Calculated properties

Formula & Space group & Functional & Volume [Å³ per atom] \\
\hline
Ca6 Cr1 Fe1 N6 & Amm2 & r2SCAN meta-GGA & 15.3 \\
B16 O2 Rb1 Sc7 Ta2 & P-6m2 & r2SCAN+rVV10 & 10.3 \\